Calculations on rhombohedral aluminium sulfide (R-3c, rhombohedral) with r²SCAN, harmonic yield a lowest optical phonon frequency ω_opt(Γ) in r2SCAN (< 0 if imaginary) of 174 cm⁻¹, a maximum Γ-point phonon frequency ω_max (r²SCAN, no non-analytic term correction) of 411 cm⁻¹, a lowest r2SCAN phonon frequency at zone-boundary points q = G/2 (negative if imaginary) of 119 cm⁻¹, a phonon ω_min (r2SCAN, negative if imaginary, else 0) of 0 cm⁻¹, a phonon cutoff frequency from r2SCAN of 487 cm⁻¹ and a mode-averaged phonon frequency ω_avg from the r2SCAN meta-GGA of 278 cm⁻¹.
With r²SCAN+rVV10, we obtain for monoclinic SiTeSe (P21/c, monoclinic) a mean atomic volume of 30.7 A^3/atom.
Calculations on orthorhombic SnSi5 (Cmce, orthorhombic) with r2SCAN yield an E_form of 0.06 eV/atom.
Calculations on trigonal Li6O2(O2) (P3m1, trigonal) with r2SCAN yield a mean atomic volume of 8.3 A^3/atom.
With r2SCAN, we obtain for triclinic YV6W (P-1, triclinic) a mean atomic volume of 16.3 A^3/atom.
Calculations on tetragonal Sr4CoN3 (P42/mmc, tetragonal) with r2SCAN yield an E_form of -0.65 eV/atom.
With r2SCAN, we obtain for triclinic Ba3Sb2P4 (P-1, triclinic) a mass per unit volume of 4.43 g/cc, a formation energy ΔE_cp relative to the most competing phases of 94 meV atom⁻¹, an atomisation energy per atom of 3.63 eV/atom and a total density of states (TDOS) at E_F of 0.07 per eV per atom.
Calculations on K3NaAg4(NO3)4F4 (Pm) with r2SCAN yield a mean atomic volume of 14.6 A^3/atom.